Computed values

Sr3TaTi2O9 (space group P-3m1), neutral Ta-on-Ti antisite, 45-atom cell
functional: PBEsol+DMFT
largest screened d-shell local moment in the paramagnetic phase: 0.239 μB
maximum equal-time d-shell moment: 1.306 μB

Mn2CoAl (space group F-43m, #216), substitutional silver impurity at the manganese site (next to 4 Al and 4 Mn), 25% Ag
functional: PBEsol+DMFT
largest screened d-shell local moment in the paramagnetic phase: 3.455 μB
maximum equal-time d-shell moment: 3.630 μB

CrIrPt2 (space group P4/mmm, #123), neutral iridium vacancy defect, 32-atom cell
functional: PBEsol+DMFT
largest screened d-shell local moment in the paramagnetic phase: 2.672 μB
maximum equal-time d-shell moment: 3.175 μB

cadmium diarsenide (space group I4122, #98), substitutional niobium impurity at the cadmium site, 1 in 8
functional: PBEsol+DMFT
largest screened d-shell local moment in the paramagnetic phase: 1.366 μB
maximum equal-time d-shell moment: 2.034 μB

Mo3Co (space group Pm-3n), Ni substituting for Co, 1 in 8
functional: PBEsol+DMFT
largest screened d-shell local moment in the paramagnetic phase: 0.485 μB
maximum equal-time d-shell moment: 1.761 μB

Heusler TiCo2Al (space group Fm-3m)
functional: PBEsol+DMFT
largest screened d-shell local moment in the paramagnetic phase: 0.336 μB
maximum equal-time d-shell moment: 1.582 μB

ordered K0.5Na0.5RuO3 (space group C2/c, #15)
functional: PBEsol+DMFT
remark: not the ground state
largest screened d-shell local moment in the paramagnetic phase: 0.710 μB
maximum equal-time d-shell moment: 1.571 μB

VCo6Ge (space group P4/mmm, #123)
functional: PBEsol+DMFT
largest screened d-shell local moment in the paramagnetic phase: 0.872 μB
maximum equal-time d-shell moment: 1.878 μB

Co2AsPS2 (space group Pm, #6)
functional: PBEsol+DMFT
largest screened d-shell local moment in the paramagnetic phase: 0.049 μB
maximum equal-time d-shell moment: 1.314 μB

ordered TaW0.5Mo0.5N2 (space group P2/m, #10), neutral tantalum vacancy defect (site 2 of 2), 32-atom cell
functional: PBEsol+DMFT
largest screened d-shell local moment in the paramagnetic phase: 0.121 μB
maximum equal-time d-shell moment: 1.657 μB

ThCr2Si2-type TbFe2Ge2, (100)-oriented surface, 5.9 Å film
functional: PBEsol+DMFT
largest screened d-shell local moment in the paramagnetic phase: 1.430 μB
maximum equal-time d-shell moment: 2.098 μB
effective mass enhancement: 3.235

PrMnGe (space group P4/nmm, #129), (100)-oriented surface, 4.0 Å film
functional: PBEsol+DMFT
largest screened d-shell local moment in the paramagnetic phase: 3.053 μB
maximum equal-time d-shell moment: 3.323 μB

MoN (space group P3m1)
functional: PBEsol+DMFT
largest screened d-shell local moment in the paramagnetic phase: 0.108 μB
maximum equal-time d-shell moment: 1.697 μB

PtV2S6 (space group C2/m, #12), 2D slab, 2 layers
functional: PBEsol+DMFT
largest screened d-shell local moment in the paramagnetic phase: 0.084 μB
maximum equal-time d-shell moment: 1.750 μB
effective mass enhancement: 1.061

TiIrAl3 (space group Pm-3m, #221)
functional: PBEsol+DMFT
largest screened d-shell local moment in the paramagnetic phase: 0.616 μB
maximum equal-time d-shell moment: 1.756 μB

BaRuPtO6 (space group P312, #149)
functional: PBEsol+DMFT
largest screened d-shell local moment in the paramagnetic phase: 1.613 μB
maximum equal-time d-shell moment: 2.189 μB